First-principles data

| Compound | Case | Method | Remark | ¹⁷O quadrupolar coupling constant C_Q [MHz] |
|---|---|---|---|---|
| a-InGaZnO$_4$ (cooling rate 3 K/ps) | O atom (bonded to 2 Ga and 1 Zn; 3.73 Å from the defect) at interstitial H (charge -1; as a hydroxyl; nearest metals Ga at 2.4 Å, In at 2.4 Å, Zn at 2.4 Å, In at 2.7 Å and Ga at 3.4 Å) | LAK on r2SCAN geometries | such values missed their lab check; a learned potential made the glass; metals trap two of the electrons, and in HSE06 such forms are almost never as stable as charge +1; includes a lasting rearrangement of the glass | -3.37 |